Calculated properties

DFT-PBEsol run on Pd5 Si1 V1 (P4/mmm) finished: net magnetization = 0.19 Bohr magnetons per atom
DFT-PBEsol run on Cr2 Ni1 O6 Sn1 (R3) finished: net magnetization = 0.40 Bohr magnetons per atom
OFR2 run on triiron aluminide (I4/mmm), under biaxial strain of -3% in the (001) plane, other dimensions fixed finished: net magnetization = 1.44 Bohr magnetons per atom; vs expt.: unstrained Fe3Al (Fm-3m): saturation moment per atom = 1.3 μB
DFT-PBEsol run on Co1 Fe1 (Pnma), in the TiCo lattice finished: net magnetization = 2.22 Bohr magnetons per atom; vs expt.: unstrained Co1 Fe1 (Pm-3m): saturation moment per atom = 2.5 μB (0 K)